Computed values

Calculations on Ag2BInS4 (I-4, No. 82) with r²SCAN yield a rms displacement along one axis at 298 K (Ag) of 0.168 Å, a rms displacement along one axis at 298 K (In) of 0.111 Å, a rms displacement along one axis at 298 K (B) of 0.100 Å and a rms displacement along one axis at 298 K (S) of 0.113 Å.
Calculations on HfInO6Sr2 (P21/c, No. 14) with r²SCAN yield a rms displacement along one axis at 298 K (Sr) of 0.092 Å, a rms displacement along one axis at 298 K (In) of 0.065 Å, a rms displacement along one axis at 298 K (Hf) of 0.069 Å and a rms displacement along one axis at 298 K (O) of 0.101 Å.
With r2SCAN+rVV10, we obtain for La3Rb4S8Y (R-3m, No. 166) a rms displacement along one axis at 298 K (Rb) of 0.128 Å, a rms displacement along one axis at 298 K (La) of 0.090 Å, a rms displacement along one axis at 298 K (Y) of 0.091 Å and a rms displacement along one axis at 298 K (S) of 0.100 Å.
Calculations on CoPdTeO6 (P-31c) with r2SCAN+U yield a rms displacement along one axis at 298 K (Co) of 0.073 Å, a rms displacement along one axis at 298 K (Pd) of 0.054 Å, a rms displacement along one axis at 298 K (Te) of 0.055 Å and a rms displacement along one axis at 298 K (O) of 0.074 Å.
With r²SCAN, we obtain for Y2CuP2O (C2/m) a rms displacement along one axis at 298 K (Y) of 0.076 Å, a rms displacement along one axis at 298 K (Cu) of 0.105 Å, a rms displacement along one axis at 298 K (P) of 0.080 Å and a rms displacement along one axis at 298 K (O) of 0.081 Å.
With r²SCAN, we obtain for BaN2Si (Cmce, No. 64) a rms displacement along one axis at 298 K (Ba) of 0.085 Å, a rms displacement along one axis at 298 K (Si) of 0.066 Å and a rms displacement along one axis at 298 K (N) of 0.085 Å.
With r2SCAN+U, we obtain for delafossite CoPdO2 (R-3m) a rms displacement along one axis at 298 K (Co) of 0.048 Å, a rms displacement along one axis at 298 K (Pd) of 0.060 Å and a rms displacement along one axis at 298 K (O) of 0.059 Å.
With r²SCAN, we obtain for Mg2Pt (I4/mcm, No. 140) a rms displacement along one axis at 298 K (Mg) of 0.103 Å and a rms displacement along one axis at 298 K (Pt) of 0.082 Å.
With r2SCAN+rVV10, we obtain for Ga2I8Mg (C2/m, No. 12) a rms displacement along one axis at 298 K (Mg) of 0.167 Å, a rms displacement along one axis at 298 K (Ga) of 0.158 Å and a rms displacement along one axis at 298 K (I) of 0.173 Å.
With r²SCAN, we obtain for In2O6SnZn (R3, No. 146) a rms displacement along one axis at 298 K (Zn) of 0.084 Å, a rms displacement along one axis at 298 K (In) of 0.067 Å, a rms displacement along one axis at 298 K (Sn) of 0.062 Å and a rms displacement along one axis at 298 K (O) of 0.077 Å.
With r2SCAN+rVV10, we obtain for Cs3BiSe3 (P213) a rms displacement along one axis at 298 K (Cs) of 0.182 Å, a rms displacement along one axis at 298 K (Bi) of 0.177 Å and a rms displacement along one axis at 298 K (Se) of 0.178 Å.
With r2SCAN+rVV10, we obtain for Ba2ZnS3 (Pnma) a rms displacement along one axis at 298 K (Ba) of 0.098 Å, a rms displacement along one axis at 298 K (Zn) of 0.102 Å and a rms displacement along one axis at 298 K (S) of 0.098 Å.